First-principles data

Within r²SCAN+rVV10, BiSn3Se6 (P21/m) is found to have a mean Bader basin volume (Bi) of 23.6 Å³, a mean Bader basin volume (Sn) of 21.1 Å³ and a mean Bader basin volume (Se) of 31.5 Å³.